First-principles data

| formula | symmetry | functional | remark | G_Hill [GPa] | Young's modulus E in the Hill approximation [GPa] | elastic tensor component C11 [GPa] | elastic tensor component C12 [GPa] | elastic tensor component C44 [GPa] | Poisson's ratio from the Hill-averaged bulk and shear moduli |
|---|---|---|---|---|---|---|---|---|---|
| Sc2CoGa intermetallic | Fm-3m, no. 225 | MACE-MPA-0 (machine-learned potential) | not the ground state | 48.35 | 123.9 | 151.4 | 65.82 | 52.44 | 0.281 |